Computed values

RhIr$_{2}$W (Amm2) by HSE06 => near-Fermi-level density of states (DOS, window half-width ≈ 0.4 eV) 0.484 states/eV per atom
Cu$_{2}$SrO$_{3}$ (Pmmn) by AM05 => near-Fermi-level density of states (DOS, window half-width ≈ 0.4 eV) 0.303 states/eV per atom
SnSi$_{5}$CGe$_{5}$ (Cm) by HISS => near-Fermi-level density of states (DOS, window half-width ≈ 0.4 eV) 0.046 states/eV per atom
ZnRhIrTa (I$\bar{4}$m2), neutral $\mathrm{Ta_{Zn}}$ defect, calculated in a cell of 32 atoms by PBEsol => near-Fermi-level density of states (DOS, window half-width ≈ 0.4 eV) 0.386 states/eV per atom
MoCo5PtAl (Amm2), neutral Co vacancy (site 3 of 3), 32-atom cell by r2SCAN (remark: doubtful) => near-Fermi-level density of states (DOS, window half-width ≈ 0.4 eV) 0.942 states/eV per atom, DOS spin polarization near E$_{F}$ -35.21 %, net spin magnetization integrated over the cell 19.39 Bohr magnetons, maximum local spin moment 1.474 Bohr magnetons
Co$_{7}$Fe$_{6}$Mn (P2/m), $\mathrm{Ag_{Fe}}$ defect (site 1 of 3), 16.7% Ag substitution by HSE06 => near-Fermi-level density of states (DOS, window half-width ≈ 0.4 eV) 0.306 states/eV per atom, DOS spin polarization near E$_{F}$ -26.88 %, net spin magnetization integrated over the cell 31.57 Bohr magnetons, maximum local spin moment 3.721 Bohr magnetons
Ir$_{2}$Mo$_{5}$Nb (P$\bar{4}$m2), neutral $\mathrm{V_{Nb}}$ defect, calculated in a cell of 32 atoms by r²SCAN+SOC => near-Fermi-level density of states (DOS, window half-width ≈ 0.4 eV) 0.944 states/eV per atom
PtCu2Al2 (P3m1), neutral Pt vacancy, 30-atom cell by HSE06 => near-Fermi-level density of states (DOS, window half-width ≈ 0.4 eV) 0.303 states/eV per atom
InCuAu (I4mm), $\mathrm{Ni_{Cu}}$ defect, 1/9 substitution by vdW-DF-cx => near-Fermi-level density of states (DOS, window half-width ≈ 0.4 eV) 0.332 states/eV per atom
Sc$_{4}$SeS$_{2}$ (R$\bar{3}$m) by r2SCAN => near-Fermi-level density of states (DOS, window half-width ≈ 0.4 eV) 0.602 states/eV per atom
Al$_{3}$Ni$_{2}$La (P6/mmm), neutral $\mathrm{V_{La}}$ defect, calculated in a cell of 36 atoms by v2-sregTM => near-Fermi-level density of states (DOS, window half-width ≈ 0.4 eV) 0.677 states/eV per atom
Ca2Zn6Si3 (P31m), neutral Si-on-Zn antisite (4-fold site), 33-atom cell by HSE06 => near-Fermi-level density of states (DOS, window half-width ≈ 0.4 eV) 0.154 states/eV per atom
Ti$_{3}$Se (P1) by HSE06 => near-Fermi-level density of states (DOS, window half-width ≈ 0.4 eV) 0.521 states/eV per atom
SnNi$_{3}$ (P6$_{3}$/mmc) by HSE06 (remark: doubtful: the average over energy may be far from the value at the Fermi level itself, and can even change the other way) => near-Fermi-level density of states (DOS, window half-width ≈ 0.4 eV) 0.401 states/eV per atom
Cu6NbWTe8 (P-4m2), neutral native Te interstitial (Te_i), 32-atom simulation cell by BEEF-vdW => near-Fermi-level density of states (DOS, window half-width ≈ 0.4 eV) 0.314 states/eV per atom
PtBaSi$_{3}$ (I4mm), $\mathrm{Au_{Pt}}$ defect, 1/5 substitution by PBEsol => near-Fermi-level density of states (DOS, window half-width ≈ 0.4 eV) 0.316 states/eV per atom
Al$_{6}$Cu$_{6}$Ca (C2/m), neutral $\mathrm{V_{Al}}$ defect (site 3 of 3), calculated in a cell of 26 atoms by r2SCAN => near-Fermi-level density of states (DOS, window half-width ≈ 0.4 eV) 0.330 states/eV per atom
HfY$_{2}$N$_{3}$ (I4/mmm), $\mathrm{Bi_{Y}}$ defect, 1/10 substitution by optB88-vdW => near-Fermi-level density of states (DOS, window half-width ≈ 0.4 eV) 0.182 states/eV per atom
CuAg$_{4}$Mg$_{5}$ (P4/mmm), neutral $\mathrm{V_{Mg}}$ defect (site 1 of 3), calculated in a cell of 40 atoms by r2SCAN => near-Fermi-level density of states (DOS, window half-width ≈ 0.4 eV) 0.289 states/eV per atom
VAuAg$_{2}$S$_{4}$ (I$\bar{4}$2m), neutral $\mathrm{Vac_{Au}}$ defect, calculated in a cell of 32 atoms by MS0 => near-Fermi-level density of states (DOS, window half-width ≈ 0.4 eV) 0.305 states/eV per atom
niobium disilicide (P3$_{1}$12), neutral $\mathrm{N_{i}}$ defect, calculated in a cell of 27 atoms by r²SCAN+rVV10 => near-Fermi-level density of states (DOS, window half-width ≈ 0.4 eV) 0.277 states/eV per atom
Ni$_{3}$Pt$_{4}$CoSi$_{8}$ (Pm), neutral $\mathrm{Co_{Pt}}$ defect (site 4 of 4), calculated in a cell of 32 atoms by PBEsol => near-Fermi-level density of states (DOS, window half-width ≈ 0.4 eV) 0.268 states/eV per atom
Y2AuZn5 (P21/m), neutral Zn vacancy (5-fold site), 32-atom cell by r2SCAN => near-Fermi-level density of states (DOS, window half-width ≈ 0.4 eV) 0.516 states/eV per atom
W$_{3}$Ti$_{2}$Hf$_{3}$C$_{4}$ (P3m1), neutral $\mathrm{C_{i}}$ defect, calculated in a cell of 48 atoms by optPBE-vdW (remark: doubtful: the cells may differ in a second way, such as a distortion that only some of them made, so their differences needn't come from the stated change) => near-Fermi-level density of states (DOS, window half-width ≈ 0.4 eV) 0.685 states/eV per atom
A15 V3Sn (Pm-3n), Sb substituting for Sn, 1 in 8 by TM => near-Fermi-level density of states (DOS, window half-width ≈ 0.4 eV) 1.286 states/eV per atom
Cu$_{4}$CaSi$_{3}$ (P4/mmm), $\mathrm{Sb_{Si}}$ defect (5-fold site), 1/12 substitution by PBEsol => near-Fermi-level density of states (DOS, window half-width ≈ 0.4 eV) 0.343 states/eV per atom
SnRu$_{2}$Cr (R$\bar{3}$m) by PBEsol (remark: doubtful: the average over energy may be far from the value at the Fermi level itself, and can even change the other way) => near-Fermi-level density of states (DOS, window half-width ≈ 0.4 eV) 0.516 states/eV per atom
Fe9Pt2Ni (P4/mmm), neutral Fe-on-Pt antisite, 48-atom cell by TM => near-Fermi-level density of states (DOS, window half-width ≈ 0.4 eV) 0.986 states/eV per atom, DOS spin polarization near E$_{F}$ -49.81 %, net spin magnetization integrated over the cell 104 Bohr magnetons, maximum local spin moment 2.726 Bohr magnetons
RhPd3 (Pm-3m) by BEEF-vdW => near-Fermi-level density of states (DOS, window half-width ≈ 0.4 eV) 1.805 states/eV per atom
Fe2Pt5Ni3 (P4/mmm), Cu substituting for Ni (site 1 of 2), 8.33% Cu by r2SCAN => near-Fermi-level density of states (DOS, window half-width ≈ 0.4 eV) 0.878 states/eV per atom, DOS spin polarization near E$_{F}$ -59.32 %, net spin magnetization integrated over the cell 43.17 Bohr magnetons, maximum local spin moment 3.316 Bohr magnetons
gamma-Ti3O5 (C2/c), Be substituting for O (site 1 of 3), 1 in 20 by HSE06 => near-Fermi-level density of states (DOS, window half-width ≈ 0.4 eV) 0.108 states/eV per atom
Mn$_{3}$GeC (I4/mcm) by BEEF-vdW => near-Fermi-level density of states (DOS, window half-width ≈ 0.4 eV) 0.933 states/eV per atom, DOS spin polarization near E$_{F}$ -9.90 %, maximum local spin moment 1.744 Bohr magnetons